{"compound": "OsAl", "space_group": "Pm-3m", "system": "off-center C on Al's site", "method": "r2SCAN + defect scattering theory", "remark": "not checked against measurements; may not be converged with the cell's size; spin-orbit coupling would change it", "dρ_0/dc (c → 0) [μΩ cm per at.%]": 5.14}